First-principles data

ZnBa (Pm-3m); PET-MAD-S 1.6 (machine-learned potential); cell volume per atom: 33.7 Å3/atom
SnTiBa2O6 (P4/mmm); DFT-PBEsol; cell volume per atom: 13.4 Å3/atom